Calculated properties

* gas-phase reaction Fe(mmp)2 → Fe(mmp) + mmp, mmp: 1-methoxy-2-methyl-2-propoxo: r²SCAN-D4//PBE0-D3(BJ) (remark: not checked against measurements) BDE_298 426.1 kJ mol⁻¹
* initially bare Mo(100), after adsorbing 10.1 N per nm², 0.79 nm² cell: r²SCAN+rVV10 (remark: a rebuilt layer, which a real surface needn't reach; from a provisional projection; r2SCAN+rVV10's magnetism here may be an artefact) initial mean ICOHP of intact Mo–Mo backbonds, surface Mo later bonded to 1 added N -2.10 eV, final-state average ICOHP of the unbroken back bonds to Mo of surface Mo atoms having 1 added N neighbours -1.70 eV